Calculated properties

| compound | theory | result |
|---|---|---|
| ScPt(110) grown on TiN(100) | r2SCAN+rVV10 | work of separation 1.72 J/m²; shortest distance across 2.25 Å; contact potential 0.859 eV |
| BiOCl(001) grown on KTaO3(100) | r2SCAN+rVV10 | work of separation 0.193 J/m²; shortest distance across 3.35 Å; interface dipole 0.184 eV |